Calculated properties

F-modified Si(100) (13.5 F nm⁻² added to the bare p(2×2) buckled-dimer reconstruction), one impact of a neutral 25 eV Ar atom, incident along the normal, aimed at a point 0.1 Å from the highest Si atom, on a line that passes 1.30 Å from F 0.8 Å above the top and 1.50 Å from F 0.6 Å above the top, slab at 0 K | r²SCAN molecular dynamics (remark: not checked against measurements; one trajectory, not a mean) | rotational and vibrational kinetic energy of the SiF2 ejected from the front (as it comes clear): 0.66 eV